First-principles data

## Si(100)-(2×1):H,NH₂ (one of each per dimer, NH₂ at the same end of every dimer in a row), band of the Si-N stretch of NH2 bonded to Hf and Si (one mode per cell) at the reacting site after the step N-H* + Hf(NEtMe)4 → N-Hf(NEtMe)3* + HNEtMe, cell area 1.2 nm²
DFT (PBEsol) results
remark: not checked against measurements; the product may have lower forms
infrared intensity (per cell, field normal to the surface): 21 km/mol

## 4H-CSi [P6₃mc, #186], pair made of a scandium-for-silicon substitution and a magnesium-for-silicon substitution, 4H polytype, q = +1, S = 2, h and k sites of the Si sublattice, near-Cs symmetry
DD-PBE0 on HSE06 geometries results
remark: the ground state is unsure
net spin on all the C atoms: 3.56 electrons
net spin on all the Mg atoms: 0.15 electrons
net spin on all the Sc atoms: 0.13 electrons
net spin on all the Si atoms: 0.16 electrons

## gas-phase protolysis Nb(N(CH₃)₂)5 + HI → Nb(N(CH₃)₂)4I + HN(CH₃)₂
ωB97X-D3(BJ) results
Nb-N distance (reacting bond in the first reactant): 2.03 Å
Nb-N Mayer bond order (reacting bond in the first reactant): 0.93
Hirshfeld charge on the Nb in the first reactant: 0.85 e
H-I distance (reacting bond in the second reactant): 1.61 Å
H-I Mayer bond order (reacting bond in the second reactant): 0.99

## ordered Hf₀.₅Zr₀.₅O₂ [Pc, #7], hafnium vacancy, spin magnetic moments of 1 and 0 μB in charge states -1 and -2, respectively
DD-r²SCAN results
remark: such values missed their lab check
vertical emission energy if radiative (electron capture at charge -1): 2.47 eV
vertical photoionization energy (electron release from charge -2): 5.63 eV

## CoGe₂Y [Cmcm, #63], (110) single crystal, transport along [001], fully diffuse surface scattering (p = 0)
r²SCAN + a Boltzmann size-effect model results
remark: not checked against measurements; its bulk resistivity comes from a calculation that missed its lab check
square-wire resistivity at 295 K (5 nm wide): 26.2 μΩ cm
square-wire resistivity at 295 K (10 nm wide): 20.3 μΩ cm
square-wire resistivity at 295 K (20 nm wide): 17.1 μΩ cm

## product complex (PC) for the ligand exchange PtH(CH₃)(CO)₂(g) + BH₃(g) → PtH₂(CO)₂(g) + BH₂CH₃(g), multiplicity = 1
PW6B95-D3(BJ)//ωB97X-D3(BJ) results
remark: not checked against measurements
enthalpy at 298 K relative to the separated reactants: -108.5 kJ/mol

## CHC/Ir(100) adsorption system
optB88-vdW//rev-vdW-DF2 results
remark: the same calculation in rev-vdW-DF2 missed its lab check
formation energy (against CH4(g) and H2(g)): 1.74 eV

## W(110) with 0.5 ML O in threefold hollows, (2×1), band of the antisymmetric C-H stretch of CH3 bonded to Si (6 modes per cell) at the reacting site after the step SiMe3(NMe2) → SiMe3* + NMe2*, cell area 1.1 nm²
DFT (PBEsol) results
remark: such values missed their lab check in r2SCAN+rVV10; the product may have lower forms
harmonic wavenumber (intensity-weighted mean): 3031 cm-1